First-principles data

With MACE-MPA-0 (machine-learned potential), we obtain for VPtNi (space group Imm2, #44) a VRH shear modulus G of 103.8 GPa and an aggregate Young's modulus Y (VRH) of 273.2 GPa.
With PET-OMat-S (machine-learned potential), we obtain for BaCuCoAs$_{2}$ (space group I$\bar{4}$m2, #119) a VRH shear modulus G of 27.79 GPa, an aggregate Young's modulus Y (VRH) of 71.93 GPa, a C$_{11}$ of 115.4 GPa, a C$_{12}$ of 24.92 GPa, a C$_{13}$ of 46.96 GPa and a C$_{33}$ of 65.29 GPa.
Calculations on Al$_{8}$AsP$_{3}$Bi$_{4}$ (space group R3m, #160) with PET-MAD-S 1.6 (machine-learned potential) yield a VRH shear modulus G of 29.65 GPa, an aggregate Young's modulus Y (VRH) of 75.67 GPa, a C$_{11}$ of 95.09 GPa, a C$_{12}$ of 34.33 GPa, a C$_{13}$ of 32.35 GPa and a C$_{33}$ of 121.2 GPa.
With PBEsol, we obtain for MgCd3O4 (space group Pm-3m) a VRH shear modulus G of 58.22 GPa, an aggregate Young's modulus Y (VRH) of 154.4 GPa, a polycrystalline Poisson's ratio ν (Hill average) of 0.326, an aggregate compressional wave velocity V$_{P}$ of 5.626 km/s, a speed of sound (shear waves, polycrystal) of 2.856 km/s and a Debye characteristic temperature from elastic data of 412.0 K.
Calculations on TiVO$_{4}$ (space group P$\bar{4}$2$_{1}$m, #113) with SevenNet-l3i5 (machine-learned potential) yield a VRH shear modulus G of 80.48 GPa, an aggregate Young's modulus Y (VRH) of 215.1 GPa, a C$_{11}$ of 262.4 GPa, a C$_{12}$ of 180.9 GPa, a C$_{13}$ of 184.9 GPa and a C$_{33}$ of 370.4 GPa.
Calculations on In$_{5}$GaSbAs$_{5}$ (space group Cm, #8) with SevenNet-l3i5+D3(BJ) (machine-learned potential) yield a VRH shear modulus G of 19.84 GPa, an aggregate Young's modulus Y (VRH) of 52.81 GPa, a Γ-point frequency of the computational cell's topmost phonon branch of 215.4 cm-1, a mixing energy relative to In$_{5}$GaAs$_{6}$ and In$_{5}$GaSb$_{6}$ in the Cm structure of 1.668 meV atom⁻¹, a polycrystalline Poisson's ratio ν (Hill average) of 0.331 and a Vickers hardness H$_{V}$ from an empirical formula of 2.996 GPa.
Calculations on InGa$_{3}$N$_{4}$ (space group P$\bar{4}$3m, #215) with GFN1-xTB (tight binding) yield a VRH shear modulus G of 45.06 GPa, an aggregate Young's modulus Y (VRH) of 116.5 GPa, a mixing energy relative to InN and GaN in the F$\bar{4}$3m structure of -50.89 meV atom⁻¹, a polycrystalline Poisson's ratio ν (Hill average) of 0.292, a Vickers hardness H$_{V}$ from an empirical formula of 6.805 GPa and an aggregate compressional wave velocity V$_{P}$ of 5.184 km/s.
With PBE, we obtain for InGaN$_{2}$ (space group P$\bar{4}$m2, #115) a VRH shear modulus G of 71.60 GPa, an aggregate Young's modulus Y (VRH) of 183.9 GPa, a mixing energy relative to GaN and InN in the F$\bar{4}$3m structure of 48.01 meV atom⁻¹, a polycrystalline Poisson's ratio ν (Hill average) of 0.284, an aggregate compressional wave velocity V$_{P}$ of 6.097 km/s and a speed of sound (shear waves, polycrystal) of 3.348 km/s.
With EAM (force field), we obtain for CoPt2Ni3 (space group C2/m) a VRH shear modulus G of 60.10 GPa, an aggregate Young's modulus Y (VRH) of 163.8 GPa, a polycrystalline Poisson's ratio ν (Hill average) of 0.363, an aggregate compressional wave velocity V$_{P}$ of 4.394 km/s, a speed of sound (shear waves, polycrystal) of 2.037 km/s and a Debye characteristic temperature from elastic data of 298.8 K.
With PET-OMat-S (machine-learned potential), we obtain for Ag$_{2}$Ni$_{3}$Sn$_{2}$ (space group C2/m, #12) a VRH shear modulus G of 18.62 GPa, an aggregate Young's modulus Y (VRH) of 52.12 GPa, a polycrystalline Poisson's ratio ν (Hill average) of 0.400, an aggregate compressional wave velocity V$_{P}$ of 3.611 km/s, a speed of sound (shear waves, polycrystal) of 1.478 km/s and a Debye characteristic temperature from elastic data of 191.8 K.
Calculations on Li$_{2}$VAlO$_{4}$ (space group Pmmn, #59) with PET-OMat-S (machine-learned potential) yield a VRH shear modulus G of 55.39 GPa and an aggregate Young's modulus Y (VRH) of 142.8 GPa.
Calculations on Pb$_{4}$Al$_{2}$TaNbO$_{12}$ (space group I4/mmm, #139) with SevenNet-l3i5 (machine-learned potential) yield a VRH shear modulus G of 92.74 GPa, an aggregate Young's modulus Y (VRH) of 235.0 GPa, a Γ-point frequency of the computational cell's topmost phonon branch of 886.5 cm-1 and a mixing energy relative to Pb$_{2}$AlTaO$_{6}$ and Pb$_{2}$AlNbO$_{6}$ in the P4/mmm structure of -0.085 meV atom⁻¹.